Calculated properties

With DFT (LDA), we obtain for the (10$\bar{1}$1) facet of rhombohedral bismuth (film 11.3 angstroms in thickness) (remark: doubtful) a workfunction of 4.57 eV. Measurements on Bi (R-3m) find a work function of 4.4 eV (average of many determinations).